Computed values

Q: What does learned potential, on a structure that it relaxed and DFT didn't give for the (010) surface of NdNiIn2 [Cmcm]?
A: The ΔE$_{ads}$ of H* (MLFF energy, MLFF-optimised geometry) is -0.29 eV, the energy of adsorption of CH$_3$ from a machine-learning force field (MLFF) at the MLFF-relaxed geometry is 0.47 eV and the ΔE$_{ads}$(H) − ΔE$_{ads}$(CH$_3$) (MLIP energies, MLIP-relaxed geometry) is -0.76 eV.

Task: estimate the learned potential, on a structure that it relaxed and DFT didn't result for Tb$_2$RuGe$_2$(20-1) [C2/m, monoclinic].
Answer: ΔE$_{ads}$ of H* (MLFF energy, MLFF-optimised geometry) -0.49 eV, energy of adsorption of CH$_3$ from a machine-learning force field (MLFF) at the MLFF-relaxed geometry 0.31 eV and ΔE$_{ads}$(H) − ΔE$_{ads}$(CH$_3$) (MLIP energies, MLIP-relaxed geometry) -0.80 eV

Q: What does learned potential, on a structure that it relaxed and DFT didn't give for TiCo$_2$Ni(111) [P4/mmm, tetragonal]?
A: The ΔE$_{ads}$ of H* (MLFF energy, MLFF-optimised geometry) is -0.77 eV, the ΔE$_{ads}$ of N* (MLFF energy, MLFF-optimised geometry) is -0.74 eV and the E$_{ads}$(H) − E$_{ads}$(N) (MLIP relaxation and energies) is -0.03 eV.

Q: What does PET-MAD, on a structure that it relaxed and DFT didn't give for Hf$_2$Pd$_5$Au(112) [P4/mmm, tetragonal]?
A: The ΔE$_{ads}$ of H* (MLFF energy, MLFF-optimised geometry) is -0.54 eV, the energy of adsorption of CO from a machine-learning force field (MLFF) at the MLFF-relaxed geometry is -1.24 eV and the ΔE$_{ads}$(H) − ΔE$_{ads}$(CO) (MLIP energies, MLIP-relaxed geometry) is 0.71 eV.

Task: estimate the PET-MAD, on a structure that it relaxed and DFT didn't result for Ni$_2$ZnGe(100) [P2$_1$, monoclinic].
Answer: ΔE$_{ads}$ of H* (MLFF energy, MLFF-optimised geometry) -0.35 eV, energy of adsorption of CH$_3$ from a machine-learning force field (MLFF) at the MLFF-relaxed geometry 0.56 eV and ΔE$_{ads}$(H) − ΔE$_{ads}$(CH$_3$) (MLIP energies, MLIP-relaxed geometry) -0.91 eV

Q: What does learned potential, on a structure that it relaxed and DFT didn't give for the (110) surface of Ru2GeSi [Fm-3m]?
A: The ΔE$_{ads}$ of H* (MLFF energy, MLFF-optimised geometry) is -0.21 eV, the energy of adsorption of CH$_3$ from a machine-learning force field (MLFF) at the MLFF-relaxed geometry is 0.74 eV and the ΔE$_{ads}$(H) − ΔE$_{ads}$(CH$_3$) (MLIP energies, MLIP-relaxed geometry) is -0.95 eV.

Task: estimate the learned potential, on a structure that it relaxed and DFT didn't result for rhodium monoarsenide(011) [Pnma, orthorhombic].
Answer: ΔE$_{ads}$ of H* (MLFF energy, MLFF-optimised geometry) 0.17 eV, energy of adsorption of CH$_3$ from a machine-learning force field (MLFF) at the MLFF-relaxed geometry 0.47 eV and ΔE$_{ads}$(H) − ΔE$_{ads}$(CH$_3$) (MLIP energies, MLIP-relaxed geometry) -0.30 eV

Task: estimate the learned potential, on a structure that it relaxed and DFT didn't result for MgCu$_4$Sn(110) [F-43m, cubic].
Answer: ΔE$_{ads}$ of H* (MLFF energy, MLFF-optimised geometry) -0.23 eV, energy of adsorption of CH$_3$ from a machine-learning force field (MLFF) at the MLFF-relaxed geometry 0.76 eV and ΔE$_{ads}$(H) − ΔE$_{ads}$(CH$_3$) (MLIP energies, MLIP-relaxed geometry) -0.99 eV

Q: What does PET-MAD, on a structure that it relaxed and DFT didn't give for Re$_2$Os$_2$Ir(0001) [R-3m, rhombohedral]?
A: The ΔE$_{ads}$ of H* (MLFF energy, MLFF-optimised geometry) is -0.48 eV, the ΔE$_{ads}$ of N* (MLFF energy, MLFF-optimised geometry) is -0.79 eV and the E$_{ads}$(H) − E$_{ads}$(N) (MLIP relaxation and energies) is 0.30 eV.

Q: What does PET-MAD, on a structure that it relaxed and DFT didn't give for Ni$_3$Zn$_2$Ge$_2$(0001) [R-3m, rhombohedral]?
A: The ΔE$_{ads}$ of H* (MLFF energy, MLFF-optimised geometry) is -0.13 eV, the energy of adsorption of CH$_3$ from a machine-learning force field (MLFF) at the MLFF-relaxed geometry is 0.36 eV and the ΔE$_{ads}$(H) − ΔE$_{ads}$(CH$_3$) (MLIP energies, MLIP-relaxed geometry) is -0.49 eV.

Q: What does learned potential, on a structure that it relaxed and DFT didn't give for HfSiAs(001) [P4/nmm, tetragonal]?
A: The ΔE$_{ads}$ of H* (MLFF energy, MLFF-optimised geometry) is -0.32 eV, the energy of adsorption of OH from a machine-learning force field (MLFF) at the MLFF-relaxed geometry is 0.21 eV and the ΔE$_{ads}$(H) − ΔE$_{ads}$(OH) (MLIP energies, MLIP-relaxed geometry) is -0.53 eV.

Q: What does learned potential, on a structure that it relaxed and DFT didn't give for the (001) surface of V3Zn2Ga2Al5 [P4/mmm]?
A: The ΔE$_{ads}$ of H* (MLFF energy, MLFF-optimised geometry) is -0.14 eV, the ΔE$_{ads}$ of O* (MLFF energy, MLFF-optimised geometry) is -0.59 eV and the energy of adsorption of CO from a machine-learning force field (MLFF) at the MLFF-relaxed geometry is -1.50 eV.

Task: estimate the learned potential, on a structure that it relaxed and DFT didn't result for ScCu$_2$(110) [I4/mmm, tetragonal].
Answer: ΔE$_{ads}$ of H* (MLFF energy, MLFF-optimised geometry) -0.60 eV, energy of adsorption of CH$_3$ from a machine-learning force field (MLFF) at the MLFF-relaxed geometry 0.43 eV and ΔE$_{ads}$(H) − ΔE$_{ads}$(CH$_3$) (MLIP energies, MLIP-relaxed geometry) -1.03 eV

Q: What does PET-MAD, on a structure that it relaxed and DFT didn't give for Rh$_5$Te(001) [P4/nmm, tetragonal]?
A: The ΔE$_{ads}$ of H* (MLFF energy, MLFF-optimised geometry) is -0.23 eV, the energy of adsorption of CO from a machine-learning force field (MLFF) at the MLFF-relaxed geometry is 0.00 eV and the ΔE$_{ads}$(H) − ΔE$_{ads}$(CO) (MLIP energies, MLIP-relaxed geometry) is -0.23 eV.

Task: estimate the PET-MAD, on a structure that it relaxed and DFT didn't result for the (100) surface of Ir2In2B [Immm].
Answer: ΔE$_{ads}$ of H* (MLFF energy, MLFF-optimised geometry) -0.10 eV, ΔE$_{ads}$ of S* (MLFF energy, MLFF-optimised geometry) -1.15 eV and E$_{ads}$(H) − E$_{ads}$(S) (MLIP relaxation and energies) 1.05 eV

Task: estimate the learned potential, on a structure that it relaxed and DFT didn't result for Rh$_3$Se$_8$(10-11) [R-3, rhombohedral].
Answer: ΔE$_{ads}$ of H* (MLFF energy, MLFF-optimised geometry) -0.40 eV, ΔE$_{ads}$ of S* (MLFF energy, MLFF-optimised geometry) -0.14 eV and E$_{ads}$(H) − E$_{ads}$(S) (MLIP relaxation and energies) -0.26 eV

Task: estimate the PET-MAD, on a structure that it relaxed and DFT didn't result for B2 GdCu(100).
Answer: ΔE$_{ads}$ of H* (MLFF energy, MLFF-optimised geometry) -0.78 eV, ΔE$_{ads}$ of N* (MLFF energy, MLFF-optimised geometry) -1.71 eV and E$_{ads}$(H) − E$_{ads}$(N) (MLIP relaxation and energies) 0.93 eV

Q: What does learned potential, on a structure that it relaxed and DFT didn't give for NiGeTe(010) [Pca2$_1$, orthorhombic]?
A: The ΔE$_{ads}$ of H* (MLFF energy, MLFF-optimised geometry) is 0.27 eV, the energy of adsorption of CO from a machine-learning force field (MLFF) at the MLFF-relaxed geometry is -0.37 eV and the ΔE$_{ads}$(H) − ΔE$_{ads}$(CO) (MLIP energies, MLIP-relaxed geometry) is 0.64 eV.

Q: What does learned potential, on a structure that it relaxed and DFT didn't give for YPtAs(0001) [P6$_3$/mmc, hexagonal]?
A: The ΔE$_{ads}$ of H* (MLFF energy, MLFF-optimised geometry) is -0.86 eV.

Q: What does learned potential, on a structure that it relaxed and DFT didn't give for IrGa$_3$(010) [Cmcm, orthorhombic]?
A: The ΔE$_{ads}$ of H* (MLFF energy, MLFF-optimised geometry) is -0.31 eV, the ΔE$_{ads}$ of O* (MLFF energy, MLFF-optimised geometry) is -0.85 eV and the E$_{ads}$(H) − E$_{ads}$(O) (MLIP relaxation and energies) is 0.54 eV.

Q: What does learned potential, on a structure that it relaxed and DFT didn't give for the (103) face of tetragonal NdNi2Ge2 [I4/mmm]?
A: The ΔE$_{ads}$ of H* (MLFF energy, MLFF-optimised geometry) is -0.12 eV, the ΔE$_{ads}$ of N* (MLFF energy, MLFF-optimised geometry) is -0.22 eV and the E$_{ads}$(H) − E$_{ads}$(N) (MLIP relaxation and energies) is 0.10 eV.